First-principles data

crystal & symmetry & case & method & remark & result \\
\hline
rhombohedral TiNbRu$_4$Al$_2$ & R-3m & substitutional Sn impurity at the Al site (SnAl), substitution level 1/8 & DFT (r2SCAN) & - & substitution energy 0.85 eV \\
In2Al3N5 & R-3m & neutral N vacancy (site 3 of 3), 40-atom cell, from the pure elements & r2SCAN+D4 & doubtful: it includes the strain energy of another functional's geometry & formation energy 5.30 eV \\